Crystal & Symmetry & Case & Theory & Remark & Result \\
\hline
ruthenium metal & P6$_3$/mmc, no. 194 & Nb replacing Ru at the peak of the γ-surface path for a 1/3[$\bar{1}$2$\bar{1}$0] displacement on (10$\bar{1}$0) & RPBE on r²SCAN geometries & not checked against measurements; the reference site may not be converged & E$_{seg}$ at the site nearest the fault plane, negative for binding -0.527 eV \\
SiC & P63mc & Te on Si's site at the quadruple Shockley stacking fault (4,4) on (0001), 4H polytype, Zhdanov numbers counted towards the Si face, charge 0 & r²SCAN (VASP) & not checked against measurements & segregation energy E$_{seg}$ from a hexagonal site in the bulk to the site nearest the stacking-fault plane (negative values indicate attraction) -0.155 eV; segregation energy at the most stable site near the fault (relative to the bulk hexagonal site, negative if bound) -0.307 eV \\